DFT results

Pt3Cd3SnSb in Pmm2 / revPBE / electronic DOS in a window of about ±0.2 eV centered on the Fermi energy: 0.313 states/eV per atom
CdZn<sub>4</sub>SSe<sub>4</sub> in R3m, uniaxial strain ε = -1.5% along [0001] / PBE / volume per atom: 24 Å^3/atom